* CoPt4 in C2/m, substitutional silver on the platinum site (Ag_Pt), 1 out of 24: MACE-MPA-0 (machine-learned potential) substitutional energy 0.51 eV
* rutile tin dioxide(101) surface, 13.3 Å thick film: PBEsol+D3(BJ) EA 6.41 eV [observed: SnO2 (P42/mnm): electron affinity 4.8 eV]